DFT results

Ir8Pt (space group I4/mmm)
functional: PET-OMat-S (machine-learned potential)
volume: 14.6 Å^3/atom

Sn2VSe4Te2 (space group P3m1)
functional: DFT-LDA
remark: doubtful: it includes the strain energy of another functional's geometry
enthalpy of formation: -0.15 eV/atom